First-principles data

1. BaCr2O4 (Pmmn, #59), T/K = 300: r2SCAN+U lattice thermal conductivity 15 W/(m K), isotopically pure lattice thermal conductivity 16 W/(m K), lattice thermal conductivity in 100 nm grains 11 W/(m K), lattice thermal diffusivity 6.5 mm²/s, isochoric heat capacity 2.35 MJ/(m³ K), heat capacity weighted anharmonic linewidth percent of frequency 0.78
2. Ca2MgN2 (P21/c, #14), T/K = 300: r²SCAN lattice thermal conductivity 6.9 W/(m K), isotopically pure lattice thermal conductivity 7.0 W/(m K), lattice thermal conductivity in 100 nm grains 4.4 W/(m K), lattice thermal diffusivity 3.2 mm²/s, isochoric heat capacity 2.17 MJ/(m³ K), heat capacity weighted anharmonic linewidth percent of frequency 2.5
3. Mg3Nb2O8 (C2/m), at 300 K: r²SCAN lattice thermal conductivity (a) 11 W/(m K), lattice thermal conductivity (b) 11 W/(m K), lattice thermal conductivity (c) 10 W/(m K)
4. PtInF6 (P-1, #2), T/K = 300: r²SCAN lattice thermal conductivity (a) 3.9 W/(m K), lattice thermal conductivity (b) 5.5 W/(m K), lattice thermal conductivity (c) 7.1 W/(m K)
5. scheelite-type YAsO4, T/K = 300: r²SCAN lattice thermal conductivity (a) 13 W/(m K), lattice thermal conductivity (b) 13 W/(m K), lattice thermal conductivity (c) 8.9 W/(m K)
6. Y6IrO12 (R-3), at 300 K: r²SCAN lattice thermal conductivity 5.5 W/(m K), isotopically pure lattice thermal conductivity 5.5 W/(m K), lattice thermal conductivity in 100 nm grains 3.6 W/(m K), lattice thermal diffusivity 2.2 mm²/s, isochoric heat capacity 2.43 MJ/(m³ K), heat capacity weighted anharmonic linewidth percent of frequency 2.1
7. Cd3AsI2Br (Pm), at 300 K: r2SCAN+rVV10 lattice thermal conductivity (a) 0.43 W/(m K), lattice thermal conductivity (b) 0.55 W/(m K), lattice thermal conductivity (c) 0.31 W/(m K)
8. La2CoCrO6 (P21/c), at 300 K: r2SCAN+U lattice thermal conductivity (a) 6.0 W/(m K), lattice thermal conductivity (b) 5.5 W/(m K), lattice thermal conductivity (c) 5.2 W/(m K)
9. LaTaO4 (C2/c, #15), T/K = 600: r²SCAN lattice thermal conductivity 2.1 W/(m K), isotopically pure lattice thermal conductivity 2.1 W/(m K), lattice thermal conductivity in 100 nm grains 1.9 W/(m K), lattice thermal diffusivity 0.77 mm²/s, isochoric heat capacity 2.79 MJ/(m³ K), heat capacity weighted anharmonic linewidth percent of frequency 6.1
10. L10 NiPt, T/K = 600: r²SCAN (remark: metallic, and in good metals electrons carry most of the heat; by PBEsol, their part is 170 W/(m K) at 300 K; the lattice part leaves out scattering by electrons, so may be too high) lattice thermal conductivity (a) 3.4 W/(m K), lattice thermal conductivity (b) 3.4 W/(m K), lattice thermal conductivity (c) 2.4 W/(m K)
11. CdBe4Te5 (I-4m2, #119), T/K = 300: r2SCAN+rVV10 lattice thermal conductivity (a) 14 W/(m K), lattice thermal conductivity (b) 14 W/(m K), lattice thermal conductivity (c) 5.2 W/(m K)
12. Mg4VO5 (I4/m, #87), T/K = 600: r2SCAN+U lattice thermal conductivity (a) 15 W/(m K), lattice thermal conductivity (b) 15 W/(m K), lattice thermal conductivity (c) 15 W/(m K)